First-principles data

At the r2SCAN+rVV10, for the best-conducting or the mean polarisation level, InTe$_5$ (Cm) (remark: above a zero of ε1 at 0.78 eV that is too damped to count) shows a lowest plasmon energy (best-conducting or mean polarization) of 16.67 eV.
At the r2SCAN, for the best-conducting or the mean polarisation level, Fe$_5$Sn$_2$B (I4/mcm) (remark: above a zero of ε1 at 3.65 eV that is too damped to count) shows a lowest plasmon energy (best-conducting or mean polarization) of 17.33 eV.
At the r2SCAN+rVV10, for the best-conducting or the mean polarisation level, CaNiIn2 (Cmcm) (remark: above a zero of ε1 at 2.00 eV that is too damped to count) shows a lowest plasmon energy (best-conducting or mean polarization) of 11.91 eV.
At the r2SCAN, for the best-conducting or the mean polarisation level, Li2Ni2Si (R-3m) (remark: above a zero of ε1 at 4.36 eV that is too damped to count) shows a lowest plasmon energy (best-conducting or mean polarization) of 16.94 eV.
According to r2SCAN, for the best-conducting or the mean polarisation, HfTa$_3$C$_4$ (Pm$\bar{3}$m) (remark: above a zero of ε1 at 2.38 eV that is too damped to count) has a lowest plasmon energy (best-conducting or mean polarization) of 22.99 eV.
According to r2SCAN, for the best-conducting or the mean polarisation, NbTeSe (P6$_3$mc) (remark: above a zero of ε1 at 0.74 eV that is too damped to count) has a lowest plasmon energy (best-conducting or mean polarization) of 19.84 eV.
At the r2SCAN+rVV10, for the best-conducting or the mean polarisation level, BiThTe (P4/nmm) (remark: above a zero of ε1 at 1.62 eV that is too damped to count) shows a lowest plasmon energy (best-conducting or mean polarization) of 15.70 eV.
According to PBEsol, for the best-conducting or the mean polarisation, Sc$_7$Al$_3$ (Immm) (wavelength: 800, thickness: 10) (remark: above a zero of ε1 at 0.58 eV that is too damped to count) has a lowest plasmon energy (best-conducting or mean polarization) of 13.32 eV.
According to r2SCAN, for the best-conducting or the mean polarisation, Th$_5$Cu$_6$ (Cmmm) has a lowest plasmon energy (best-conducting or mean polarization) of 13.66 eV.
According to r2SCAN, for the best-conducting or the mean polarisation, Na$_2$ZnSn$_3$ (Cm) (remark: above a zero of ε1 at 0.43 eV that is too damped to count) has a lowest plasmon energy (best-conducting or mean polarization) of 11.89 eV.
At the r2SCAN, for the best-conducting or the mean polarisation level, Cu2 Ge2 Tm1 (I4/mmm, No. 139) (remark: above a zero of ε1 at 0.82 eV that is too damped to count) shows a lowest plasmon energy (best-conducting or mean polarization) of 16.57 eV.
According to r2SCAN, for the best-conducting or the mean polarisation, Sc$_2$RuAl$_3$ (P6$_3$/mmc) (remark: above a zero of ε1 at 0.33 eV that is too damped to count) has a lowest plasmon energy (best-conducting or mean polarization) of 16.57 eV.
At the PBEsol, for the best-conducting or the mean polarisation level, Ho$_5$S$_7$ (C2/m) (wavelength: 633, thickness: 10) shows a lowest plasmon energy (best-conducting or mean polarization) of 1.14 eV.
At the r2SCAN, for the best-conducting or the mean polarisation level, Nd$_2$Ga$_2$Ge (Cmcm) (remark: above a zero of ε1 at 1.10 eV that is too damped to count) shows a lowest plasmon energy (best-conducting or mean polarization) of 13.92 eV.
According to r2SCAN, for the best-conducting or the mean polarisation, ScRhGe (Pnma) (remark: above a zero of ε1 at 0.47 eV that is too damped to count) has a lowest plasmon energy (best-conducting or mean polarization) of 17.46 eV.
According to r2SCAN, for the best-conducting or the mean polarisation, Sc2Zr (C2/m) (remark: above a zero of ε1 at 0.86 eV that is too damped to count) has a lowest plasmon energy (best-conducting or mean polarization) of 6.20 eV.
According to r2SCAN, for the best-conducting or the mean polarisation, In$_{11}$Se$_{16}$ (P$\bar{4}$m2) (remark: above a zero of ε1 at 0.82 eV that is too damped to count) has a lowest plasmon energy (best-conducting or mean polarization) of 15.53 eV.
At the r2SCAN+rVV10, for the best-conducting or the mean polarisation level, Ti3TeS5 (P3m1) (remark: above a zero of ε1 at 0.41 eV that is too damped to count) shows a lowest plasmon energy (best-conducting or mean polarization) of 7.46 eV.
According to r2SCAN, for the best-conducting or the mean polarisation, merenskyite (PdTe$_2$) (remark: above a zero of ε1 at 5.19 eV that is too damped to count) has a lowest plasmon energy (best-conducting or mean polarization) of 17.85 eV.
At the r2SCAN, for the best-conducting or the mean polarisation level, Zr$_3$NbC$_4$ (Cmmm) (remark: above a zero of ε1 at 1.25 eV that is too damped to count) shows a lowest plasmon energy (best-conducting or mean polarization) of 16.53 eV.
At the r2SCAN+rVV10, for the best-conducting or the mean polarisation level, Ni3TeSe (R3) (remark: above a zero of ε1 at 0.44 eV that is too damped to count) shows a lowest plasmon energy (best-conducting or mean polarization) of 19.73 eV.
According to r2SCAN, for the best-conducting or the mean polarisation, WAs$_2$ (C2/m) (remark: above a zero of ε1 at 1.44 eV that is too damped to count) has a lowest plasmon energy (best-conducting or mean polarization) of 22.11 eV.
At the r2SCAN, for the best-conducting or the mean polarisation level, BaTaO$_3$ (Pm$\bar{3}$m) shows a lowest plasmon energy (best-conducting or mean polarization) of 2.04 eV.
At the r2SCAN, for the best-conducting or the mean polarisation level, YHfN (P$\bar{6}$m2) (remark: above a zero of ε1 at 0.31 eV that is too damped to count) shows a lowest plasmon energy (best-conducting or mean polarization) of 13.68 eV.
At the r2SCAN+rVV10, for the best-conducting or the mean polarisation level, ordered Zr$_{0.5}$Ti$_{0.5}$Te$_2$ (P2/m) (remark: above a zero of ε1 at 0.49 eV that is too damped to count) shows a lowest plasmon energy (best-conducting or mean polarization) of 17.31 eV.
According to r2SCAN+rVV10, for the best-conducting or the mean polarisation, Fe5Sn (Cmmm) (remark: above a zero of ε1 at 5.70 eV that is too damped to count) has a lowest plasmon energy (best-conducting or mean polarization) of 16.12 eV.
At the r2SCAN, for the best-conducting or the mean polarisation level, Mn$_2$Pt$_5$Zn (P4/mmm) (remark: above a zero of ε1 at 1.11 eV that is too damped to count) shows a lowest plasmon energy (best-conducting or mean polarization) of 21.95 eV.
At the r2SCAN, for the best-conducting or the mean polarisation level, YCo$_2$Ga$_3$ (Cmcm) (wavelength: 633, thickness: 10) (remark: above a zero of ε1 at 0.30 eV that is too damped to count) shows a lowest plasmon energy (best-conducting or mean polarization) of 14.83 eV.
According to r2SCAN, for the best-conducting or the mean polarisation, HfNbN (P4/nmm) (remark: above a zero of ε1 at 2.48 eV that is too damped to count) has a lowest plasmon energy (best-conducting or mean polarization) of 15.47 eV.
According to r2SCAN, for the best-conducting or the mean polarisation, ScPtGe (Pnma) (remark: above a zero of ε1 at 1.56 eV that is too damped to count) has a lowest plasmon energy (best-conducting or mean polarization) of 16.86 eV.
At the r2SCAN, for the best-conducting or the mean polarisation level, TiW$_8$ (I4/mmm) (remark: above a zero of ε1 at 2.09 eV that is too damped to count) shows a lowest plasmon energy (best-conducting or mean polarization) of 10.41 eV.
At the r2SCAN, for the best-conducting or the mean polarisation level, Ti2CN (Imma) (remark: above a zero of ε1 at 1.79 eV that is too damped to count) shows a lowest plasmon energy (best-conducting or mean polarization) of 12.32 eV.